Simulation summary

Q: What does transition-state theory on r²SCAN+rVV10 give for (cyclopentadienyl)tris(dimethylamido)hafnium adsorbed on α-cristobalite SiO<sub>2</sub>(101) at a coverage of 4.9 Cl nm⁻² (slab cell with a surface area of 1.63 nm²) (remark: not checked against measurements)?
A: The log10 of the molecular desorption rate constant in s⁻¹ at 150 °C is 12.2.

Task: estimate the transition-state theory on optB88-vdW//r²SCAN+rVV10 result for bis(ethylcyclopentadienyl)ruthenium adsorbed on a full inhibitor layer of butylsilane (bound by SiH3(nBu) → SiC4H10* + H2; 6.3 per nm²), less one molecule per cell, on bare Ru(0001) (1.57 nm² cell) (remark: not checked against measurements; the reference layer relaxed to a lower form; with estimated vibrations).
Answer: log10 of the molecular desorption rate constant in s⁻¹ at 150 °C 9.2, log10 of the molecular desorption rate constant in s⁻¹ at 250 °C 11.0 and log10 of the molecular desorption rate constant in s⁻¹ at 350 °C 12.1

Task: estimate the transition-state theory on optB88-vdW//r²SCAN+rVV10 result for (ethylcyclopentadienyl)(pyrrolyl)ruthenium adsorbed on a full inhibitor layer of aniline (bound by aniline → C6H6N* + ½ H2; 4.5 per nm²), less one molecule per cell, on bare TiN(100) surface (slab cell with a surface area of 1.78 nm²) (remark: not checked against measurements; with estimated vibrations).
Answer: log10 of the molecular desorption rate constant in s⁻¹ at 150 °C 10.2, log10 of the molecular desorption rate constant in s⁻¹ at 250 °C 11.7 and log10 of the molecular desorption rate constant in s⁻¹ at 350 °C 12.7

Task: estimate the transition-state theory on optB88-vdW//r²SCAN+rVV10 result for HfCl4 adsorbed on a full inhibitor layer of butylphosphonic acid (bound by BuPO3H2 → PC4H10O3* + ½ H2; 5.4 per nm²) on clean Co(0001) surface (slab cell with a surface area of 1.47 nm²) (remark: not checked against measurements; with estimated vibrations).
Answer: log10 of the molecular desorption rate constant in s⁻¹ at 150 °C 12.4

Task: estimate the transition-state theory on ωB97M-V//r²SCAN+rVV10 result for H2 adsorbed on hydroxylated monoclinic ZrO2(-111), with 4.5 bridging OH per nm², carrying the product of O-H* + MoOCl4 → O-MoOCl3* + HCl (1.33 nm² cell) (remark: not checked against measurements).
Answer: log10 of the molecular desorption rate constant in s⁻¹ at 150 °C 12.8 and log10 of the molecular desorption rate constant in s⁻¹ at 250 °C 13.0

Q: What does transition-state theory on rev-vdW-DF2//r²SCAN+rVV10 give for methoxo(methyl)bis(methylcyclopentadienyl)hafnium adsorbed on chlorinated monoclinic HfO2(-111), with 2.3 terminal Cl and 6.9 bridging Cl per nm² (1.31 nm² cell) (remark: not checked against measurements; includes the strain of a crowded layer)?
A: The log10 of the molecular desorption rate constant in s⁻¹ at 150 °C is 12.0.

Q: What does transition-state theory on rev-vdW-DF2//r²SCAN+rVV10 give for tetrakis(dimethylamido)hafnium adsorbed on a full inhibitor layer of aniline (bound by aniline → C6H6N* + ½ H2; 3.9 per nm²) on Mo(110) with a (2×1) overlayer of 0.5 ML O in threefold hollow sites (slab cell with a surface area of 1.82 nm²) (remark: not checked against measurements; with estimated vibrations)?
A: The log10 of the molecular desorption rate constant in s⁻¹ at 150 °C is 12.5.

Task: estimate the transition-state theory on rev-vdW-DF2//r²SCAN+rVV10 result for tricarbonyl(2,3-dimethylbutadiene)ruthenium adsorbed on silicon (100)-(2×1) surface in which every dimer carries one OH group and one hydrogen atom (OH always on the same side of the row) (slab cell with a surface area of 1.18 nm²) (remark: not checked against measurements).
Answer: log10 of the molecular desorption rate constant in s⁻¹ at 150 °C 12.0

Q: What does transition-state theory on optB88-vdW//r²SCAN+rVV10 give for (cyclopentadienyl)trimethoxohafnium adsorbed on a full inhibitor layer of acetic acid (bound by AcOH → C2H3O2* + ½ H2; 7.4 per nm²), less one molecule per cell, on clean W(110) surface (slab cell with a surface area of 1.48 nm²) (remark: not checked against measurements; with estimated vibrations)?
A: The log10 of the molecular desorption rate constant in s⁻¹ at 150 °C is 12.6.

Task: estimate the transition-state theory on HSE06-D3(BJ)//r²SCAN+rVV10 result for bis(dimethylamino)dimethylsilane adsorbed on wz-CoO(0001) with 5.7 bridging OH nm⁻², as a model of the native oxide on cobalt (slab cell with a surface area of 1.40 nm²) (remark: not checked against measurements; includes a rearrangement of the surface).
Answer: log10 of the molecular desorption rate constant in s⁻¹ at 150 °C 11.8

Task: estimate the transition-state theory on optB88-vdW//r²SCAN+rVV10 result for H2 adsorbed on amorphous Al2O3 with 7.2 OH per nm², carrying the product of O-H* + Mo(PhEt)2 → O-Mo(PhEt)(PhEt·H)* (2.22 nm² cell) (remark: not checked against measurements; one patch of a glass that a learned potential made; the slab has a lower form).
Answer: log10 of the molecular desorption rate constant in s⁻¹ at 150 °C 12.6, log10 of the molecular desorption rate constant in s⁻¹ at 250 °C 12.6, log10 of the molecular desorption rate constant in s⁻¹ at 350 °C 12.5 and log10 of the molecular desorption rate constant in s⁻¹ at 450 °C 12.5

Task: estimate the transition-state theory on optB88-vdW//r²SCAN+rVV10 result for (1-ethyl-1,4-cyclohexadiene)(ethylbenzene)ruthenium adsorbed on a full inhibitor layer of aniline (bound by aniline → C6H6N* + ½ H2; 5.4 per nm²), less one molecule per cell, on clean Cu(111) surface (slab cell with a surface area of 1.48 nm²) (remark: not checked against measurements; with estimated vibrations).
Answer: log10 of the molecular desorption rate constant in s⁻¹ at 150 °C 9.6, log10 of the molecular desorption rate constant in s⁻¹ at 250 °C 11.5 and log10 of the molecular desorption rate constant in s⁻¹ at 350 °C 12.7

Task: estimate the transition-state theory on rev-vdW-DF2//r²SCAN+rVV10 result for H2 adsorbed on amorphous WO3 with 4.1 OH per nm² (a model of tungsten's native oxide), carrying the product of Mo(C6H6)2 → Mo(C6H6)* + C6H6 (1.46 nm² cell) (remark: not checked against measurements; one patch of a glass that a learned potential made; the precursor's own reaction is doubtful).
Answer: log10 of the molecular desorption rate constant in s⁻¹ at 450 °C 13.1

Task: estimate the transition-state theory on rev-vdW-DF2//r²SCAN+rVV10 result for H2 adsorbed on amorphous Ta2O5 with 4.7 OH per nm², carrying the product of O-H* + RuCpEt(CO)2 → O-Ru(C5H5)(CO)2* + C2H6 (1.27 nm² cell) (remark: not checked against measurements; one patch of a glass that a learned potential made; the slab has a lower form).
Answer: log10 of the molecular desorption rate constant in s⁻¹ at 450 °C 13.1

Task: estimate the transition-state theory on HSE06-D3(BJ)//r²SCAN+rVV10 result for MoO2Cl2 adsorbed on a full inhibitor layer of aniline (bound by aniline + OH* → C6H6N* + H2O; 4.9 per nm²), less one molecule per cell, on hydroxylated wz-ZnO(0001) slab with a bridging OH surface density of 5.6 nm⁻² (slab cell with a surface area of 1.44 nm²) (remark: not checked against measurements; the polar slab has an unscreened field; with estimated vibrations).
Answer: log10 of the molecular desorption rate constant in s⁻¹ at 250 °C 11.5 and log10 of the molecular desorption rate constant in s⁻¹ at 400 °C 13.1

Q: What does transition-state theory on rev-vdW-DF2//r²SCAN+rVV10 give for H2O adsorbed on a full inhibitor layer of acetylacetone (enol) (bound by Hacac → C5H7O2* + ½ H2; 2.4 per nm²) on clean Pt(111) surface (slab cell with a surface area of 1.67 nm²) (remark: r2SCAN+rVV10 missed its lab check on layers' densities and losses)?
A: The log10 of the molecular desorption rate constant in s⁻¹ at 150 °C is 12.7.

Q: What does transition-state theory on optB88-vdW//r²SCAN+rVV10 give for tricarbonyl(trimethylenemethane)ruthenium adsorbed on a full inhibitor layer of butylphosphonic acid (bound by BuPO3H2 + OH* → PC4H10O3* + H2O; 3.4 per nm²) on amorphous MoO<sub>3</sub> with an OH density of 4.1 nm⁻², as a model of native Mo oxide (slab cell with a surface area of 1.46 nm²) (remark: not checked against measurements; one patch of a glass that a learned potential made; with estimated vibrations)?
A: The log10 of the molecular desorption rate constant in s⁻¹ at 150 °C is 10.4, the log10 of the molecular desorption rate constant in s⁻¹ at 250 °C is 11.8 and the log10 of the molecular desorption rate constant in s⁻¹ at 350 °C is 12.7.

Q: What does transition-state theory on r²SCAN+rVV10 give for tetrakis(dimethylamido)hafnium adsorbed on a full inhibitor layer of 3-hexyne (bound by hexyne → C6H9* + H*; 2.6 per nm²), less one molecule per cell, on bare C54 TiSi<sub>2</sub>(001) surface (slab cell with a surface area of 1.57 nm²) (remark: not checked against measurements; the slab has a lower form; with estimated vibrations)?
A: The log10 of the molecular desorption rate constant in s⁻¹ at 150 °C is 0.5, the log10 of the molecular desorption rate constant in s⁻¹ at 250 °C is 5.1 and the log10 of the molecular desorption rate constant in s⁻¹ at 350 °C is 8.1.

Task: estimate the transition-state theory on r²SCAN+rVV10 result for H2 adsorbed on Cu2O(100) with 5.6 bridging OH per nm² (a model of copper's native oxide), carrying the product of O-H* + Ru(EtCp)(dmpd) → O-Ru(EtCp)* + Hdmpd (slab cell with a surface area of 1.43 nm²) (remark: not checked against measurements; the precursor's own reaction is doubtful).
Answer: log10 of the molecular desorption rate constant in s⁻¹ at 350 °C 13.0 and log10 of the molecular desorption rate constant in s⁻¹ at 450 °C 13.0

Task: estimate the transition-state theory on optB88-vdW//r²SCAN+rVV10 result for tricarbonyl(trimethylenemethane)ruthenium adsorbed on β-Si3N4(0001) with 6.0 Cl and 6.0 NH per nm² (1.50 nm² cell) (remark: not checked against measurements).
Answer: log10 of the molecular desorption rate constant in s⁻¹ at 150 °C 12.4